Simulation summary

Within MACE-MPA-0 (machine-learned potential), H4Nb2Zr (space group I41/a, no. 88) is found to have a shear modulus (Hill average) of 64.57 GPa, a Young's modulus (Hill average) of 172.9 GPa, an elastic constant C11 of 266.0 GPa, an elastic constant C12 of 144.1 GPa, an elastic constant C13 of 135.2 GPa and an elastic constant C33 of 249.5 GPa. Within GFN1-xTB (tight binding), InGa3O6 (space group Cm) is found to have a volume of 12.5 Å³ per atom. Within MACE-MPA-0 (machine-learned potential), ordered PtGe0.5Si0.5 (space group P21/m, no. 11) is found to have a bulk modulus of 171 GPa. KNbS3 (space group R3m, no. 160) was studied in SCAN, where its calculated smallest direct gap equals 1.564 eV.